{"compound": "monoclinic O1 S1 Si1", "space_group": "No. 5", "method": "r2SCAN+rVV10", "shear modulus [GPa]": 18, "Young's modulus [GPa]": 41}
{"compound": "CuVMo3S8", "space_group": "R3m", "method": "DFT (r2SCAN)", "shear modulus [GPa]": 38, "Young's modulus [GPa]": 100}